Calculated properties

Q: What does LDA give for Cs2CdGeSO3 [P1] (remark: doubtful: it includes the strain energy of another functional's geometry)?
A: The energy of mixing from Cs2CdGeO4 and Cs2CdGeS4 in the I-4 structure is 10.37 meV/atom.

Q: What does PBEsol give for the (001) surface of Hf2Co3Si4 [P21/c] (4.8 Å film)?
A: The work function is 4.63 eV.

Q: What does r2SCAN give for the (110) surface plane of tetragonal Ti$_{2}$TaFe [P4/mmm, tetragonal] (6.3 Å thick film)?
A: The mean distance to the nearest neighbour is 2.537 Å, the distance between the film's outermost nuclei is 4.229 Å and the shortest distance between two atoms is 2.384 Å.

Q: What does PBEsol give for the (001) surface plane of monoclinic GeSi$_{2}$O$_{6}$ [C2/c, monoclinic] (9.0 Å thick film)?
A: The ionization potential is 8.19 eV.

Q: What does PET-MAD-S 1.6 (machine-learned potential) give for CsRbH2Cl4 [I422]?
A: The bulk modulus is 14 GPa.

Task: estimate the PBEsol result for the (100) surface plane of monoclinic TlNi$_{3}$O$_{6}$ [C2/m, monoclinic] (9.4 Å thick film).
Answer: density of states within about 0.2 eV of the Fermi level 0.366 states/eV per atom, spin polarisation near the Fermi level -40.34 % and largest spin moment on one atom 0.782 μB

Q: What does r2SCAN give for the (10$\bar{1}$0) surface plane of hexagonal BaCu$_{2}$Si [P6$_{3}$/mmc, hexagonal] (10.7 Å thick film)?
A: The density of states within about 0.2 eV of the Fermi level is 0.334 states/eV per atom.

Task: estimate the r²SCAN-L result for hexagonal Mg$_{2}$RuGa [P6$_{3}$/mmc, hexagonal].
Answer: density of states within about 0.2 eV of the Fermi level 0.528 states/eV per atom

Task: estimate the r2SCAN result for orthorhombic Cd$_{3}$Zn$_{2}$SeTe$_{4}$ [F222, orthorhombic].
Answer: lattice constant a 6.272 Å, lattice constant b 6.273 Å and lattice constant c 31.64 Å

Task: estimate the PBEsol result for monoclinic Ta$_{2}$Si$_{3}$C$_{5}$ [Cm, monoclinic].
Answer: energy of formation 0.07 eV per atom

Task: estimate the r2SCAN result for a neutral aluminum-on-calcium antisite in rhombohedral Ca$_{2}$PdAl$_{3}$ [R$\bar{3}$m, rhombohedral] (24-atom supercell).
Answer: mean outward shift of the defect site's first shell of neighbours -0.040 Å and largest shift of a host atom 0.079 Å

Task: estimate the r2SCAN result for As substituting for Ge (site 3 of 3) in Rh4Ge3Si [Pm] (1 in 12).
Answer: substitution energy -0.17 eV

Q: What does HSE06 give for a neutral missing sulfur atom (site 1 of 3) in a sheet of Hf$_{2}$PtS$_{3}$Se$_{3}$ (27-atom supercell)?
A: The height between the outermost atoms is 3.362 Å, the mean outward shift of the defect site's first shell of neighbours is 0.139 Å and the largest shift of a host atom is 0.272 Å.

Q: What does r2SCAN give for HfMoZr6O16 [I222]?
A: The net moment is 0.08 μB per atom.

Task: estimate the PBEsol+D3(BJ) result for the (010) surface plane of monoclinic B$_{4}$PAs$_{2}$Sb [Cm, monoclinic] (6.8 Å thick film).
Answer: electron affinity 4.86 eV

Task: estimate the PET-OMat-S (machine-learned potential) result for monoclinic Pb$_{2}$Sn$_{2}$S$_{2}$TeSe [C2/m, monoclinic] (remark: doubtful: the cells may differ in a second way, such as a distortion that only some of them made, so their differences needn't come from the stated change).
Answer: volume 28.8 Å³ per atom